First-principles data

With the RPA on formation and cohesion (on r2SCAN's orbitals), we obtain for hexagonal Nb2AlB6 [P6/mmm] a cohesive energy E_coh from ACFDT-RPA of 6.14 eV atom⁻¹ and a RPA formation energy of -0.508 eV atom⁻¹.

With the RPA on formation and cohesion (on r2SCAN's orbitals), we obtain for rutile-type tantalum(IV) oxide a cohesive energy E_coh from ACFDT-RPA of 7.04 eV atom⁻¹ and a RPA formation energy of -2.71 eV atom⁻¹.

With the RPA on formation and cohesion (on r2SCAN's orbitals), we obtain for triclinic CNS2F5 [P-1] a cohesive energy E_coh from ACFDT-RPA of 3.22 eV atom⁻¹ and a RPA formation energy of -0.89 eV atom⁻¹.

With the RPA on formation and cohesion (on r2SCAN's orbitals), we obtain for tetragonal Hf4Os5Al [P4/mmm] a cohesive energy E_coh from ACFDT-RPA of 7.85 eV atom⁻¹ and a RPA formation energy of -0.645 eV atom⁻¹.

With the RPA on formation and cohesion (on r2SCAN's orbitals), we obtain for orthorhombic HfMoAl [Amm2] a cohesive energy E_coh from ACFDT-RPA of 5.61 eV atom⁻¹ and a RPA formation energy of -0.30 eV atom⁻¹.

With the RPA on formation and cohesion (on r2SCAN's orbitals), we obtain for Ti3SnO8 [Cmmm] a cohesive energy E_coh from ACFDT-RPA of 5.92 eV atom⁻¹.

With the RPA on formation and cohesion (on r2SCAN's orbitals), we obtain for cubic Ta2WOs [Fm-3m] a cohesive energy E_coh from ACFDT-RPA of 8.63 eV atom⁻¹ and a RPA formation energy of -0.313 eV atom⁻¹.

With the RPA on formation and cohesion (on r2SCAN's orbitals), we obtain for cubic LiSiB [F-43m] a cohesive energy E_coh from ACFDT-RPA of 4.01 eV atom⁻¹ and a RPA formation energy of -0.18 eV atom⁻¹.

With the RPA on formation and cohesion (on r2SCAN's orbitals), we obtain for Ca2GaGeN [P21/m] a cohesive energy E_coh from ACFDT-RPA of 3.66 eV atom⁻¹ and a RPA formation energy of -0.76 eV atom⁻¹.

With the RPA on formation and cohesion (on r2SCAN's orbitals), we obtain for wollastonite-1A (monocalcium silicate) a cohesive energy E_coh from ACFDT-RPA of 6.00 eV atom⁻¹ and a RPA formation energy of -3.32 eV atom⁻¹. Measurements on CaSiO3 (P-1) find a formation enthalpy of -1635 kJ/mol, or -3.389 eV/atom (triclinic).

Calculations on Rh3Pb2Se2 [R-3m] with the RPA on formation and cohesion (on r2SCAN's orbitals) yield a cohesive energy E_coh from ACFDT-RPA of 4.31 eV atom⁻¹ and a RPA formation energy of -0.36 eV atom⁻¹.

Calculations on rhombohedral SrHfP2 [R-3m] with the RPA on formation and cohesion (on r2SCAN's orbitals) yield a cohesive energy E_coh from ACFDT-RPA of 4.96 eV atom⁻¹ and a RPA formation energy of -1.32 eV atom⁻¹.